DFT results

r²SCAN+rVV10 run on slab of Si0.5Ge0.5(100) with OH and H bonded to the Si and Ge atoms of each dimer, respectively, on alternating sides of the row, etch step (*Ge)(*GeH)(*Si)Si(OH) + HF(g) + H2O(g) → (*Ge)(*Si)SiF(OH) + *GeH2 + H2O(g) (HF breaking the Si-Ge dimer bond, with H2O as the proton's relay), at the Si that starts bonded to O at 1.66, Si at 2.36, Ge at 2.40 and Ge at 2.46 Å, whose 2.46 Å bond breaks, 1.22 nm² cell (remark: its k-points omit Γ, so the gap may be too wide; one random arrangement of the alloy) finished: calculated Eg of the thin slab before reaction, surface states included = 1.49 eV, calculated electronic band gap of the thin slab model at the end of the step, including surface states, with any evolved gas removed = 1.56 eV
PBEsol on rescaled r²SCAN geometries run on NbAs in I41md, free-standing 1.13 nm thick (112) film, 10 atomic layers, unlike faces with the top one Nb-terminated, with 3.2 H atoms/nm² adsorbed in an ordered layer on the top face, 300 K, current along [11-1] (remark: not checked against measurements; functionals differ widely on its moments) finished: G_ball/W = 2.82 G₀/nm, conductance per unit cross-section in the ballistic limit = 0.195 ×10¹⁵ S/m², bulk-normalized ballistic conductance per area = 5.98, conductivity relative to bulk at the same constant relaxation time = 3.09, ballistic conductance relative to the clean film along the same crystal direction = 1.00
r²SCAN+rVV10 run on clean GaN(10-10), surface Ga atom (bonded to 3 N, and to F of the adsorbate; 0.1 Å above the adsorbate-free surface's top heavy atom) beside reacted NF3 (split into N2 (with N from the slab, on Ga) and 3 × F (on Ga)), coverage 1.01 per nm² (remark: other products may be lower) finished: smallest bond length d(Ga–N) = 1.85 Å, largest bond length d(Ga–N) = 2.01 Å, substrate–adsorbate bond distance d(Ga–F) = 1.78 Å
PBEsol run on (In, V) co-doped rutile TiO2 with 1 In and 1 V on Ti sites in 16 formula units, lowest arrangement found, stress-free, space group Cm, the ideal rutile cell's axes a ≤ b (remark: the same calculation in r2SCAN+rVV10 missed its lab check; the cell is polar, so this may be a frozen ferroelectric's response; undoped rutile TiO2 comes out much too soft) finished: frequency of the soft mode polarized along a = 71 1/cm, soft TO mode frequency for E ∥ b = 71 1/cm, ω_soft (E ∥ c) = 92 1/cm, fractional soft-mode contribution to ε_ion along a = 0.14, ratio of the soft-mode dielectric strength to the ionic permittivity along b = 0.14, soft-mode dielectric strength normalised to the sum over all polar phonons (E ∥ c) = 0.31
HSE06 run on ordered In0.5Al0.5P in P-4m2, Pd replacing Al, with the pure elements as reservoirs (remark: a hybrid suits this metal reservoir poorly; not checked against measurements) finished: formation energy with the Fermi level at midgap = 2.08 eV, most stable charge state with the Fermi level at midgap = -1 e, E_f(q = +1, EF = E_VBM) = 2.19 eV, E_f(q = 0, EF = E_VBM) = 2.46 eV, E_f(q = -1, EF = E_VBM) = 3.21 eV, E_f(q = -2, EF = E_VBM) = 4.80 eV
rev-vdW-DF2 run on H in-diffusion saddle point for the mixed Al–Ru termination of RuAl(110), 1.3 H atoms/nm², between its most stable site up to 2.15 Å deep and that 2.15 to 4.3 Å deep finished: lower of the two H vibrational frequencies perpendicular to the path (host atoms fixed) = 1296 1/cm, upper transverse-mode frequency of hydrogen in the rigid-lattice approximation = 1567 1/cm
PW6B95-D3(BJ)//ωB97X-D3(BJ) run on intermediate in the gas-phase ligand-exchange reaction WH(O)2Cl + AlH3 → WH2(O)2 + AlH2Cl, singlet, whose only reacting bonds are the old W-Cl and the new W-H (remark: not checked against measurements) finished: ΔH_298 with respect to the isolated reactants = -162.5 kJ mol⁻¹
DD-RSH-CAM run on normal spinel Al2MgO4, Sc replacing Mg (remark: this method missed its lab check on levels) finished: ZPL (h⁺ capture at q = 0) = 8.19 eV, relaxation energy E_rel (hole capture, initial charge 0) = 1.38 eV, mean energy of the phonons coupled to hole capture by a centre of charge 0 = 89 meV, lower-bound Huang-Rhys factor for capture of a hole by the defect with charge 0 = 15.5, classical NMP hole-capture barrier (initial charge state 0) = 8.43 eV, Eem (radiative h⁺ capture, initial charge 0) = 6.82 eV